Calculated properties

Q: What does PBE give for ordered Ge1.5Si1.5N4 (Pm, no. 6) (+1.5% uniaxial strain along [100])?
A: The energy relative to the unstrained cell is 1.918 meV/atom and the uniaxial stress, positive in tension is 3.664 GPa.